DFT results

crystal	symmetry	functional	computed electronic band gap [eV]
BaMgSnSe4	I-4	r2SCAN+rVV10	2.17
ZnLiI$_{5}$	#1	DD-RSH-CAM with spin-orbit coupling	3.25